First-principles data

Calculations on a slab model of the monoclinic ZrO<sub>2</sub> (-111) surface (P21/c, free-standing, 6 cation layers) (2 H<sub>2</sub>O per face per 44 Å² cell, 2 La_Zr and 1 O vacancy, surface-layer dopants) with LDA on r²SCAN+rVV10 geometries (remark: not checked against measurements; includes a lasting rearrangement of the host) yield an energy to incorporate lanthanum from hexagonal La<sub>2</sub>O<sub>3</sub> while expelling monoclinic ZrO<sub>2</sub> of -0.312 eV per La.

Calculations on a slab model of the monoclinic Hf<sub>0.5</sub>Zr<sub>0.5</sub>O<sub>2</sub> (001) surface (P21/c, free-standing, 6 cation layers) (Hf and Zr in alternate planes, 2×1 cell, bare, doped with 1 La for Hf and 1 F for O per 53 Å² cell, dopants in the outermost cation layer at the face with the lower vacuum level before doping) with r²SCAN on r²SCAN+rVV10 geometries (remark: not checked against measurements) yield a La solution energy with hexagonal La<sub>2</sub>O<sub>3</sub> and HF as sources and monoclinic HfO<sub>2</sub> and H<sub>2</sub>O as sinks of -2.792 eV per La and a dopant-induced change in the vacuum energy difference across the slab (surface with higher E<sub>vac</sub> before doping minus the opposite surface) of 0.92 eV.

With one-shot HSE06 on r²SCAN+rVV10 orbitals and geometries, we obtain for a slab model of the monoclinic HfO<sub>2</sub> (-111) surface (P21/c, free-standing, 6 cation layers) (2 H<sub>2</sub>O per face per 44 Å² cell, 2 La_Hf and 1 O vacancy, surface-layer dopants) (remark: not checked against measurements; includes a lasting rearrangement of the host) an energy to incorporate lanthanum from hexagonal La<sub>2</sub>O<sub>3</sub> while expelling monoclinic HfO<sub>2</sub> of -0.189 eV per La.